First-principles data

* initially bare W(110), after adsorbing 1.2 I per nm², 0.85 nm² cell: r2SCAN+rVV10 (remark: from a provisional projection) mean ICOHP in the starting surface of the tungsten–tungsten back bonds that remain intact, surface W subsequently bonded to 1 added I -2.60 eV, bond-averaged ICOHP for intact back bonds from surface W with 1 added I to neighboring W, after modification -2.46 eV